DFT-r2SCAN gives Re$_{Al}$ in wurtzite aluminum nitride (remark: the spin is unsure) a number of unpaired electrons in the +4 charge state of 0.0, a number of unpaired electrons in the +3 charge state of 1, a number of unpaired electrons in the +2 charge state of 2, a number of unpaired electrons in the +1 charge state of 1, a number of unpaired electrons in the 0 charge state of 0.0 and a number of unpaired electrons in the -1 charge state of 5.
DFT-r2SCAN predicts that Hg$_{Ga}$ in wurtzite gallium(III) nitride (P6$_{3}$mc) has a number of unpaired electrons in the 0 charge state of 1, a number of unpaired electrons in the -1 charge state of 0.0 and a Hg site-projected magnetic moment inside the PAW augmentation sphere, defect charge 0 of 0.08 μ_B.
DFT-r2SCAN predicts that Ce on Si's site in beta-Si3N4 (P63/m) (remark: the spin is unsure) has a number of unpaired electrons in the +1 charge state of 1, a number of unpaired electrons in the 0 charge state of 0.0, a number of unpaired electrons in the -1 charge state of 1, a number of unpaired electrons in the -2 charge state of 2, a Ce site-projected magnetic moment inside the PAW augmentation sphere, defect charge +1 of 0.00 μ_B and a Ce site-projected magnetic moment inside the PAW augmentation sphere, defect charge -1 of 0.90 μ_B.
DFT-r2SCAN predicts that In on Hf's site in HfO2 (Pca21) has a number of unpaired electrons in the +1 charge state of 0.0, a number of unpaired electrons in the 0 charge state of 1 and a number of unpaired electrons in the -1 charge state of 0.0.
DFT-r2SCAN gives Mo$_{i}$ in CuAu-ordered GaAlAs$_{2}$ (P$\bar{4}$m2) (chemically ordered alloy) (remark: the spin is unsure; a lower state may be missing) a number of unpaired electrons in the +2 charge state of 2, a number of unpaired electrons in the +1 charge state of 1, a number of unpaired electrons in the 0 charge state of 0.0, a Mo site-projected magnetic moment inside the PAW augmentation sphere, defect charge +2 of 1.43 μ_B and a Mo site-projected magnetic moment inside the PAW augmentation sphere, defect charge +1 of 0.70 μ_B.
r2SCAN+rVV10 predicts that Ta on Al's site in In3AlAs4 (P-43m) (an ordered alloy) (remark: the spin is unsure) has a number of unpaired electrons in the +2 charge state of 0.0, a number of unpaired electrons in the +1 charge state of 1, a number of unpaired electrons in the 0 charge state of 2, a Ta site-projected magnetic moment inside the PAW augmentation sphere, defect charge +1 of 0.62 μ_B and a Ta site-projected magnetic moment inside the PAW augmentation sphere, defect charge 0 of 1.15 μ_B.
r2SCAN+rVV10 gives N$_{i}$ in wurtzite cadmium selenide (P6$_{3}$mc) (remark: the spin is unsure; a lower state may be missing) a number of unpaired electrons in the +1 charge state of 2, a number of unpaired electrons in the 0 charge state of 1, a number of unpaired electrons in the -1 charge state of 0.0, a N site-projected magnetic moment inside the PAW augmentation sphere, defect charge +1 of 0.71 μ_B and a N site-projected magnetic moment inside the PAW augmentation sphere, defect charge 0 of 0.51 μ_B.
DFT-r2SCAN predicts that Cu$_{Al}$ in zinc-blende aluminum arsenide (F$\bar{4}$3m) (remark: the spin is unsure) has a number of unpaired electrons in the -1 charge state of 1 and a number of unpaired electrons in the -2 charge state of 0.0.
DFT-r2SCAN gives interstitial Al in BN (F-43m) (remark: the spin is unsure; a lower state may be missing; the guest may have taken a host atom's site) a number of unpaired electrons in the +3 charge state of 0.0, a number of unpaired electrons in the +1 charge state of 0.0, a number of unpaired electrons in the 0 charge state of 1, a number of unpaired electrons in the -1 charge state of 0.0 and an Al site-projected magnetic moment inside the PAW augmentation sphere, defect charge 0 of 0.03 μ_B.
DFT-r2SCAN gives Pt$_{i}$ in 3C-silicon carbide (F$\bar{4}$3m) (remark: the spin is unsure; a lower state may be missing) a number of unpaired electrons in the +2 charge state of 0.0, a number of unpaired electrons in the +1 charge state of 1, a number of unpaired electrons in the 0 charge state of 0.0 and a Pt site-projected magnetic moment inside the PAW augmentation sphere, defect charge +1 of 0.14 μ_B.
DFT-r2SCAN gives W on Ta's site in Ta3N5 (Cmcm) (on the 8f site with 6 N neighbours at a mean 2.09 Å) a number of unpaired electrons in the +1 charge state of 0.0, a number of unpaired electrons in the 0 charge state of 1 and a W site-projected magnetic moment inside the PAW augmentation sphere, defect charge 0 of 0.49 μ_B.
r2SCAN+rVV10 predicts that interstitial Mo in wurtzite CdS (P63mc) (remark: the spin is unsure; a lower state may be missing) has a number of unpaired electrons in the +3 charge state of 3, a number of unpaired electrons in the +1 charge state of 5, a number of unpaired electrons in the 0 charge state of 4, a Mo site-projected magnetic moment inside the PAW augmentation sphere, defect charge +3 of 2.54 μ_B, a Mo site-projected magnetic moment inside the PAW augmentation sphere, defect charge +1 of 3.59 μ_B and a Mo site-projected magnetic moment inside the PAW augmentation sphere, defect charge 0 of 3.08 μ_B.
r2SCAN+rVV10 predicts that interstitial Cr in 2H-WSe2 (P63/mmc) (remark: a lower state may be missing) has a number of unpaired electrons in the +2 charge state of 4, a number of unpaired electrons in the +1 charge state of 5, a Cr site-projected magnetic moment inside the PAW augmentation sphere, defect charge +2 of 3.38 μ_B and a Cr site-projected magnetic moment inside the PAW augmentation sphere, defect charge +1 of 3.71 μ_B.
r2SCAN+rVV10 gives Pd on W's site in 2H-WS2 (P63/mmc) (remark: the spin is unsure) a number of unpaired electrons in the +1 charge state of 1, a number of unpaired electrons in the -1 charge state of 1, a number of unpaired electrons in the -2 charge state of 0.0, a Pd site-projected magnetic moment inside the PAW augmentation sphere, defect charge +1 of 0.05 μ_B and a Pd site-projected magnetic moment inside the PAW augmentation sphere, defect charge -1 of 0.06 μ_B.
DFT-r2SCAN predicts that interstitial Ru in diamond cubic Si (Fd-3m) (remark: the spin is unsure; a lower state may be missing) has a number of unpaired electrons in the +1 charge state of 1, a number of unpaired electrons in the 0 charge state of 2, a number of unpaired electrons in the -1 charge state of 1, a Ru site-projected magnetic moment inside the PAW augmentation sphere, defect charge +1 of 0.64 μ_B, a Ru site-projected magnetic moment inside the PAW augmentation sphere, defect charge 0 of 1.03 μ_B and a Ru site-projected magnetic moment inside the PAW augmentation sphere, defect charge -1 of 0.53 μ_B.
r2SCAN+rVV10 gives Sn$_{Sb}$ in AlSb (aluminum antimonide) (F$\bar{4}$3m) a number of unpaired electrons in the 0 charge state of 1 and a number of unpaired electrons in the -1 charge state of 0.0.
DFT-r2SCAN predicts that Re$_{C}$ in cubic diamond (carbon) (remark: the spin is unsure) has a number of unpaired electrons in the +1 charge state of 2, a number of unpaired electrons in the 0 charge state of 1, a number of unpaired electrons in the -1 charge state of 0.0, a Re site-projected magnetic moment inside the PAW augmentation sphere, defect charge +1 of 1.70 μ_B and a Re site-projected magnetic moment inside the PAW augmentation sphere, defect charge 0 of 0.86 μ_B.
DFT-r2SCAN gives Cl$_{O}$ in rutile titania (P4$_{2}$/mnm) a number of unpaired electrons in the +1 charge state of 0.0 and a number of unpaired electrons in the 0 charge state of 1.
DFT-r2SCAN predicts that Cu$_{i}$ in alpha-tellurium dioxide (remark: the spin is unsure; a lower state may be missing) has a number of unpaired electrons in the +3 charge state of 0.0, a number of unpaired electrons in the +2 charge state of 1, a number of unpaired electrons in the +1 charge state of 0.0, a number of unpaired electrons in the -1 charge state of 0.0 and a Cu site-projected magnetic moment inside the PAW augmentation sphere, defect charge +2 of 0.56 μ_B.
DFT-r2SCAN predicts that Rh$_{In}$ in ZnInGaO$_{4}$ (indium gallium zinc oxide) (R3m) (remark: the spin is unsure) has a number of unpaired electrons in the +2 charge state of 2, a number of unpaired electrons in the +1 charge state of 1, a number of unpaired electrons in the 0 charge state of 0.0, a Rh site-projected magnetic moment inside the PAW augmentation sphere, defect charge +2 of 1.16 μ_B and a Rh site-projected magnetic moment inside the PAW augmentation sphere, defect charge +1 of 0.73 μ_B.
DFT-r2SCAN gives P$_{Al}$ in α-aluminum oxide (R$\bar{3}$c) a number of unpaired electrons in the +2 charge state of 0.0, a number of unpaired electrons in the 0 charge state of 0.0, a number of unpaired electrons in the -1 charge state of 1, a number of unpaired electrons in the -2 charge state of 0.0, a number of unpaired electrons in the -4 charge state of 0.0 and a P site-projected magnetic moment inside the PAW augmentation sphere, defect charge -1 of 0.39 μ_B.
r2SCAN+rVV10 predicts that B$_{Mo}$ in molybdenite (molybdenum disulphide) (P6$_{3}$/mmc) (remark: the spin is unsure) has a number of unpaired electrons in the 0 charge state of 1, a number of unpaired electrons in the -2 charge state of 1, a B site-projected magnetic moment inside the PAW augmentation sphere, defect charge 0 of 0.00 μ_B and a B site-projected magnetic moment inside the PAW augmentation sphere, defect charge -2 of 0.01 μ_B.
DFT-r2SCAN predicts that Mg$_{i}$ in Si$_{2}$CN$_{4}$ (silicon carbodiimide nitride) (Aea2) (remark: a lower state may be missing) has a number of unpaired electrons in the +2 charge state of 0.0 and a number of unpaired electrons in the +1 charge state of 1.
DFT-r2SCAN predicts that Al on Si's site in ZrSiO4 (I41/amd) has a number of unpaired electrons in the 0 charge state of 1 and a number of unpaired electrons in the -1 charge state of 0.0.